* ScTiFe2 (P4/mmm, no. 123): OFR2 density of states within about 0.2 eV of the Fermi energy 0.881 states/eV per atom, mean magnitude of the group velocity on the Fermi surface 3.035 10⁵ m/s, near-E_F spin polarization -32.07 %, maximum local spin moment 0.216 Bohr magnetons
* NaHf2N3 (P-3m1, no. 164): DFT (PBEsol) (remark: doubtful) directional harmonic mean hole mass ⟨1/m_h*⟩⁻¹ 0.460 m₀
* Cd2Zn3STe4 (R3m, no. 160): DFT (r2SCAN) formation enthalpy -0.56 eV/atom
* HfTa4MoSi4 (P4/m, no. 83): MACE-MPA-0 (machine-learned potential) formation enthalpy -0.57 eV/atom
* Ga3B2Sb5 (I-4m2, no. 119): DFT (r2SCAN) volumetric mass density 5.751 g/cm^3, ⟨d_NN⟩ 2.487 angstrom, unit cell dimension a 4.067 angstrom, c-axis lattice parameter 29.32 angstrom, average nearest-neighbor distance at the 4-coordinate Ga site 2.597 angstrom
* RbNaAg2Se2 (C2/m, no. 12): hybrid DFT (HSE06) computed E_g^dir 3.122 eV, directional harmonic mean hole mass ⟨1/m_h*⟩⁻¹ 1.314 m₀
* TaNb2Mo3 (I4/mmm, no. 139): DFT (r2SCAN) unit cell dimension a 4.553 angstrom, c-axis lattice parameter 19.28 angstrom, volumetric mass density 10.88 g/cm^3, ⟨d_NN⟩ 2.784 angstrom
* C2F6Hg2O6S2 (P-1, no. 2), at 1.5 GPa: optB88-vdW (remark: doubtful) directional harmonic mean hole mass ⟨1/m_h*⟩⁻¹ 4.704 m₀
* Al2TaC2 (C2/c): hybrid DFT (HSE06) lowest optical-branch frequency at the BZ center (negative for an imaginary mode) 98.81 cm-1
* Y3PdZn2 (P4/mmm, no. 123), -1.2% uniaxial strain along [001]: DFT (PBEsol) average volume per atom 21.2 Å³/atom
* Ru2NiAl (P4/mmm, no. 123): PET-OMat-S (machine-learned potential) bulk modulus B_0 223 GPa
* Ni4AgAl5 (P4/mmm, no. 123): PET-OMat-S (machine-learned potential) lowest optical-branch frequency at the BZ center (negative for an imaginary mode) 63.69 cm-1
* C6H4Br2O2Te (Pc): rVV10 average volume per atom 14.3 Å³/atom
* Ru9Pt (P-6m2, no. 187), at 5 GPa: DFT (r2SCAN) density of states within about 0.2 eV of the Fermi energy 0.832 states/eV per atom
* In2MnZnF6 (Fm-3m), -3% uniaxial strain along [110]: N12 magnetic moment per atom 0.50 μB per atom
* YZnAl (P63/mmc, no. 194): r²SCAN+SOC computed E_gap 0.00 eV
* SrCuFe2F8 (Cmmm): DFT (r2SCAN) formation enthalpy -2.69 eV/atom
* CsLiTeBr4Cl2 (C2, no. 5), at 4 GPa: DFT (PBEsol) (remark: doubtful) directional harmonic mean hole mass ⟨1/m_h*⟩⁻¹ 2.016 m₀
* Hg2Cd3Se3Te2 (R3m, no. 160): DFT (r2SCAN) average volume per atom 31.6 Å³/atom
* In7AlAs8 (Amm2, no. 38): hybrid DFT (HSE06) computed E_g^dir 0.668 eV
* PtPdSi2 (P4/mmm, no. 123): DFT (PBEsol) formation enthalpy -0.34 eV/atom
* FeAlSn (I4mm, no. 107): WC density of states within about 0.2 eV of the Fermi energy 0.206 states/eV per atom, mean magnitude of the group velocity on the Fermi surface 5.617 10⁵ m/s, near-E_F spin polarization 79.37 %, maximum local spin moment 1.181 Bohr magnetons
* TaNbW2Co8 (P3m1, no. 156), -4.5% uniaxial strain along [1-100], other dimensions held: hybrid DFT (HSE06) density of states within about 0.4 eV of the Fermi energy 0.661 states/eV per atom, strain energy 40.03 meV/atom, longitudinal stress in uniaxial tension (+) or compression (−) -24.45 GPa
* Mg2NiO3 (P-3m1, no. 164): TASK magnetic moment per atom 0.33 μB per atom
* Co2AgNi5 (P2, no. 3): DFT (PBEsol) density of states within about 0.2 eV of the Fermi energy 1.266 states/eV per atom, near-E_F spin polarization -73.15 %, maximum local spin moment 1.713 Bohr magnetons
* CaIrO3-type Ga2O3 (Cmcm): DFT (PBEsol) lowest optical-branch frequency at the BZ center (negative for an imaginary mode) -52.13 cm-1, ⟨ε_∞⟩ 5.106, orientationally averaged refractive index in the long-wavelength limit 2.260 [expt.: Ga2O3 (C2/m): refractive index = 1.88 (single crystal, at 980 nm, higher of two values); Ga2O3 (β, C2/m): electronic permittivity = 3.6]
* Ga5AlP2Sb4 (C2, no. 5), -2.4% biaxial strain in the (001) plane: DFT (r2SCAN) computed E_gap 0.86 eV
* Mn2Al (P-62m, no. 189): SCAN+rVV10 density of states within about 0.2 eV of the Fermi energy 0.713 states/eV per atom, near-E_F spin polarization -18.29 %, maximum local spin moment 3.005 Bohr magnetons
* Au4B (R-3m, no. 166), -1.6% biaxial strain in the (0001) plane: DFT (r2SCAN) density of states within about 0.2 eV of the Fermi energy 0.327 states/eV per atom, strain energy 3.115 meV/atom, average in-plane stress (σ_xx + σ_yy)/2 (tensile > 0) -1.873 GPa
* SrYZn2Ga2 (P-3m1): MS1 (remark: doubtful: it includes the strain energy of another functional's geometry) formation enthalpy -0.54 eV/atom
* Sc2Cr2CSi2 (C2/m, no. 12), at 16 GPa: PBEsol+DMFT largest long-lived d-shell local moment in the paramagnetic state 0.131 Bohr magnetons, largest instantaneous d-electron local moment 1.859 Bohr magnetons, quasiparticle mass renormalisation 1.139
* Hf2ZrW3N6 (P-62m, no. 189): MS-B86bl density of states within about 0.4 eV of the Fermi energy 0.185 states/eV per atom